Calculations on diffusion of the Al vacancy along the Σ9 (221)[1-10] symmetric tilt grain boundary in CsCl-type NiAl with DFT (r2SCAN) (remark: not checked against measurements) yield a segregation energy referenced to the identical defect in bulk NiAl (negative values favor segregation) of -0.30 eV.